Q: What does PET-OMat-S (machine-learned potential) give for Sn3P4 (space group P6_3/m)?
A: The bulk modulus B is 36 GPa.

Task: estimate the DFT-PBE result for LiBiO3 (space group R-3).
Answer: bulk modulus B 57 GPa

Q: What does DFT-PBE give for Sr2Hg4CdSn (space group R-3m)?
A: The bulk modulus B is 33 GPa.

Q: What does MEAM (force field) give for PdNi2 (space group Immm)?
A: The bulk modulus B is 188 GPa.

Task: estimate the rVV10 result for Zr2SeTe3 (space group P3m1).
Answer: bulk modulus B 33 GPa

Task: estimate the PET-OMat-S+D3(BJ) (machine-learned potential) result for Sn3Ge3N8 (space group R3).
Answer: bulk modulus B 120 GPa

Task: estimate the MACE-MPA-0 (machine-learned potential) result for InGaSb2 (space group P3m1).
Answer: bulk modulus B 44 GPa

Task: estimate the MACE-MPA-0+D3(BJ) (machine-learned potential) result for LuSi2TaO8 (space group I-4).
Answer: bulk modulus B 230 GPa

Task: estimate the DFT-PBEsol result for Y4AgHg2Ga (space group R-3m).
Answer: bulk modulus B 74 GPa

Task: estimate the DFT (LDA) result for L12 NbRu3 (under an applied pressure of 7.5 GPa).
Answer: bulk modulus B 349 GPa

Task: estimate the MACE-MPA-0 (machine-learned potential) result for TaWCo6 (space group P-6m2).
Answer: bulk modulus B 244 GPa

Q: What does MACE-MPA-0 (machine-learned potential) give for BaPbHf2O6 (space group Pmm2)?
A: The bulk modulus B is 153 GPa.

Q: What does revPBE give for Pt (space group Fm-3m)?
A: The bulk modulus B is 237 GPa.
Experiment gives it a bulk modulus of 276 GPa (fcc, 298 K, annealed).

Q: What does PBE+D3(BJ) give for TaWSSe3 (space group P3m1)?
A: The bulk modulus B is 56 GPa.

Q: What does MACE-MPA-0 (machine-learned potential) give for Zr4NbN5 (space group I4/mmm)?
A: The bulk modulus B is 263 GPa.

Q: What does DFT-PBEsol give for In2GaN3 (space group I4/mmm) (in the unit cell of Sc2GaN3)?
A: The bulk modulus B is 272 GPa.

Q: What does DFT-PBEsol give for Cu3Au-type PtNi3?
A: The bulk modulus B is 236 GPa.

Task: estimate the PET-OMAD-S (machine-learned potential) result for Al2NP (space group P-4m2).
Answer: bulk modulus B 123 GPa

Task: estimate the SevenNet-l3i5 (machine-learned potential) result for Al3PAs2 (space group I-4m2).
Answer: bulk modulus B 75 GPa

Task: estimate the optB88-vdW result for rock salt HfN (space group Fm-3m).
Answer: bulk modulus B 274 GPa
In the lab, it shows a bulk modulus of 306 GPa (rock salt, from single-crystal elastic constants).

Task: estimate the SevenNet-l3i5 (machine-learned potential) result for BaSnHf2O6 (space group P4/mmm).
Answer: bulk modulus B 161 GPa

Q: What does r2SCAN+rVV10 give for TiSiC2 (space group P-4m2)?
A: The bulk modulus B is 195 GPa.

Task: estimate the MACE-MPA-0 (machine-learned potential) result for Fe (space group Fm-3m).
Answer: bulk modulus B 64 GPa
In experiments on Fe (Im-3m), the bulk modulus is 169.8 GPa (293 K, soft).

Q: What does PET-OMat-S (machine-learned potential) give for In3P2Sb (space group P3m1)?
A: The bulk modulus B is 46 GPa.

Q: What does MACE-MPA-0 (machine-learned potential) give for CdZnW2O8 (space group P2)?
A: The bulk modulus B is 117 GPa.

Task: estimate the PET-MAD-S 1.6 (machine-learned potential) result for ZrNbN2 (space group P-3m1).
Answer: bulk modulus B 228 GPa

Q: What does DFT-r2SCAN give for cubic perovskite BaRuO3 (space group Pm-3m) (at 4 GPa) (remark: doubtful)?
A: The bulk modulus B is 192 GPa.

Q: What does PET-OMat-S (machine-learned potential) give for CaVCrO4 (space group Imma)?
A: The bulk modulus B is 149 GPa.

Q: What does PET-OMAD-S (machine-learned potential) give for SrAg2Al2 (space group I4/mmm)?
A: The bulk modulus B is 60 GPa.

Q: What does MACE-MPA-0 (machine-learned potential) give for MgZn4S4Se (space group R3m)?
A: The bulk modulus B is 64 GPa.

Q: What does CHGNet 0.3.0 (machine-learned potential) give for LiFeBiNbO6 (space group Pm)?
A: The bulk modulus B is 46 GPa.

Q: What does DFT-PBEsol give for CdCu3SnSiO8 (space group R3m)?
A: The bulk modulus B is 142 GPa.